Calculated properties

polar orthorhombic (Pca2_1) Hf0.5Zr0.5O2, Sc on 6.25% of cation sites, compensating O vacancies on 1.56% of O sites, uncompensated O vacancies on 3.12% of O sites, stress-free, one quasi-random Hf15Zr15Sc2O61 cell, uniform polarization reversal through the tetragonal structure by HSE06 on r2SCAN+rVV10 geometries → theoretical E_g (at the transition state) 2.1 eV
monoclinic HfO2 in P21/c, Si on Hf's site next to interstitial O, charge 0, on the O site with 4 Hf at 2.14 to 2.25 Å by r2SCAN (remark: such values missed their lab check) → initial-state ΔE_B(O 1s) w.r.t. perfect crystal (one atom at r = 2.5 Å from defect center, higher-valued of 2 site types at this r) -0.47 eV, O 1s binding energy shift relative to defect-free bulk in the initial-state approximation (single atom 2.6 Å from the defect centre) 0.42 eV, initial-state O 1s core-level binding-energy shift relative to the perfect crystal (single atom 3.7 Å from the defect center, lower value of the 2 inequivalent sites at that distance) -0.05 eV, initial-state ΔE_B(O 1s) w.r.t. perfect crystal (one atom at r = 3.7 Å from defect center, higher-valued of 2 site types at this r) 0.08 eV
free pair of neutral boron and lutetium atoms, lowest electronic state found, spin-unrestricted by scalar-relativistic r2SCAN → expectation value of S² at a separation of 1 Å 0.00, expectation value of S² at a separation of 1.1 Å 0.00, expectation value of S² at a separation of 1.2 Å 0.00, expectation value of S² at a separation of 1.3 Å 0.00, expectation value of S² at a separation of 1.4 Å 0.00, expectation value of S² at a separation of 1.5 Å 0.00
dissociation of adsorbed CHCHCHCHCH into adsorbed CHCHCHCHC and H on Ru(0001) by r2SCAN+rVV10//rev-vdW-DF2 (remark: not checked against measurements) → ΔE of reaction with adsorbates at infinite separation -0.52 eV
monoclinic ZrO2 in P21/c, interstitial H, charge 0, spin 1/2, about C1 symmetry, nucleus: O with 4 Zr at 2.15 to 2.29 Å, 2.15 Å from the atom with the most spin by DD-PBE0 on HSE06 geometries (remark: this charge is never the stable one; the sign means little, as η is near 1) → nuclear quadrupole coupling constant of ¹⁷O 0.34 MHz
non-crystalline InGaZnO4 with 6.9 surface OH groups per square nanometer, reaction [C4H9S]* + Ru(EtCp)2 → EtCp* + [C4H9S]Ru(EtCp) (Ru(EtCp)2 = bis(ethylcyclopentadienyl)ruthenium) at a full inhibitor layer of butanethiol (bound by BuSH + OH* → C4H9S* + H2O; 5.2 per nm²), 1.16 nm² cell, gas at 10 Pa by transition-state theory on optB88-vdW//r2SCAN+rVV10 (remark: not checked against measurements; from a constrained structure, not a true saddle; one patch of a glass that a learned potential made; the slab has a lower form; with estimated vibrations) → Arrhenius parameter E_a for the rate constant from the adsorbed state at 250 °C 3.19 eV, log k (base 10, k in s⁻¹) for the surface reaction from the adsorbed state at 250 °C -18.1, log10 of the reactive sticking coefficient at 250 °C -28.0
Si, pair made of a native silicon interstitial and a substitutional tin atom, net spin 1 μB at charge +1 and 0 μB at charge 0, in a metastable form at charge +1 by HSE06 (remark: one charge is never the lowest (negative U); it has rearranged away from the named sites; the pair isn't bound at some charges; one vibration describes it poorly; such values missed their lab check) → Huang–Rhys factor S for relaxation in charge state +1 from the geometry of charge state 0 18, effective mode energy in charge state +1, one-dimensional +1/0 configuration coordinate 31 meV, Huang–Rhys factor S for relaxation in charge state 0 from the geometry of charge state +1 11, effective mode energy in charge state 0, one-dimensional +1/0 configuration coordinate 21 meV, emission bandwidth at 0 K for hole capture by a center of charge 0 0.08 eV
non-crystalline SiO2 with 4.1 surface OH groups per square nanometer, (benzene)(1,3-cyclohexadiene)ruthenium adsorbed on a full inhibitor layer of acetic acid (bound by AcOH + OH* → C2H3O2* + H2O; 3.4 per nm²), 1.45 nm² cell by r2SCAN+rVV10 (remark: one patch of a glass that a learned potential made; the slab has a lower form) → shortest adsorbate–surface H–Si distance (H of the adsorbate, Si of the surface) 2.95 angstrom, h(Ru) of the precursor above the uppermost heavy atom of the unperturbed layer 0.5 angstrom, Q_Bader(adsorbate) 0.02 e